* tetragonal CuPd₅Pt₂ [I4/mmm]: DFT (r2SCAN) σ_abs/V for a small spherical nanoparticle in water at λ = 400–700 nm 14 μm²/μm³, σ_abs/V for a small spherical nanoparticle in water at λ = 700–1350 nm 2.4 μm²/μm³
* tetragonal AgAu₄Ba₅ [P4/mmm]: DFT (r2SCAN) σ_abs/V for a small spherical nanoparticle in water at λ = 400–700 nm 32 μm²/μm³, σ_abs/V for a small spherical nanoparticle in water at λ = 700–1350 nm 16 μm²/μm³